DD-PBE0 gives V_O in a-Sn-Zn-O (Sn:Zn = 2:1) (12 electron-trapping sites sampled, Fermi level at the CBM) (remark: a learned potential made the glass; not checked against measurements) a percentage of sites with q = +2 as the lowest-energy charge state of 50 % and a percentage of sites with q = 0 as the lowest-energy charge state of 50 %.
HISS predicts that O-site vacancy in amorphous quaternary In–Ga–Zn–O, In:Ga:Zn = 10:1:1 (25 electron-trapping sites sampled, Fermi level at the CBM) (remark: a learned potential made the glass; not checked against measurements) has a percentage of sites with q = +2 as the lowest-energy charge state of 84 % and a percentage of sites with q = 0 as the lowest-energy charge state of 16 %.